Computed values

a-InGaZnO₄, In atom (bonded to 5 O; 3.85 Å from the defect) at interstitial H (charge +1; as a hydroxyl; nearest metals Ga at 2.3 Å, In at 2.7 Å, In at 2.8 Å, Ga at 2.8 Å and In at 3.0 Å) by r2SCAN (remark: such values missed their lab check, which had only other elements; a learned potential made the glass) => ¹¹⁵In C_Q 334 MHz, EFG asymmetry parameter η 0.57